Crystal  Space group  Method  Bulk modulus [GPa]  observed
Ga<sub>2</sub>Pd<sub>2</sub>ScLa  #164  DFT-r2SCAN  94  -
double perovskite ReInSr<sub>2</sub>O<sub>6</sub>  -  DFT-r2SCAN  162  -
SbTe<sub>3</sub>  #123  r2SCAN+rVV10  58  -
SnO<sub>2</sub>  #60  DFT-r2SCAN  196  SnO2 (cassiterite, P42/mnm): bulk modulus = 200 GPa (isothermal)
CuMgP  #216  DFT-r2SCAN  87  -
Sn<sub>4</sub>SbTe<sub>7</sub>  #164  r2SCAN+rVV10  34  -
V<sub>3</sub>Ba<sub>5</sub>O<sub>12</sub>Cl apatite  -  DFT-r2SCAN  61  -
ZnCuBa<sub>2</sub>O<sub>2</sub>Se<sub>2</sub>  #156  DFT-r2SCAN  55  -
Zn<sub>6</sub>Pd<sub>3</sub>Sr<sub>2</sub>  #189  DFT-r2SCAN  62  -
AgPd<sub>4</sub>Sr<sub>2</sub>Ge<sub>3</sub>  #115  DFT-r2SCAN  92  -
SnTmGe  #63  DFT-r2SCAN  74  -
GaAg<sub>4</sub>  #87  DFT-r2SCAN  98  -
Y<sub>4</sub>GeTe<sub>2</sub>Se  #10  r2SCAN+rVV10  71  -
La3Si6N11  P4bm  DFT-r2SCAN  163  -
In<sub>2</sub>Sr<sub>3</sub>Ge  #63  DFT-r2SCAN  33  -
MnRuRhSn  F-43m  DFT-r2SCAN  194  -